| Crystal | Symmetry | Case | Functional | Remark | Result |
|---|---|---|---|---|---|
| Ta4NiIr7 | C2/m, monoclinic | +2% biaxial strain parallel to (001), zero out-of-plane strain | optB86b-vdW | - | electronic density of states near the Fermi level (within about 0.4 eV) 0.617 states/eV per atom |
| HfNb5N6 | P-6m2 | - | r²SCAN | - | electronic density of states near the Fermi level (within about 0.4 eV) 0.224 states/eV per atom |
| BaTaO3 | Pm-3m | - | r2SCAN+rVV10 | - | electronic density of states near the Fermi level (within about 0.4 eV) 0.232 states/eV per atom |
| TiZn | Pmma | on the lattice of TiAl | optB88-vdW | - | electronic density of states near the Fermi level (within about 0.4 eV) 1.056 states/eV per atom |
| B2 ScAl | - | - | WC | - | electronic density of states near the Fermi level (within about 0.4 eV) 0.508 states/eV per atom |
| VCo | P2/m | - | r2SCAN+rVV10 | - | electronic density of states near the Fermi level (within about 0.4 eV) 0.819 states/eV per atom |
| Sr4Cd3AgIn4 | Pm, monoclinic | - | r²SCAN | - | electronic density of states near the Fermi level (within about 0.4 eV) 0.385 states/eV per atom; highest phonon frequency at q = 0 for the cell used in the calculation 149.5 1/cm; energy relative to the composition-weighted average of SrAgIn and SrCdIn in their Imm2 forms -4.395 meV atom⁻¹ |
| NbRhBi | F-43m, cubic | - | r²SCAN | doubtful | electronic density of states near the Fermi level (within about 0.4 eV) 0.823 states/eV per atom |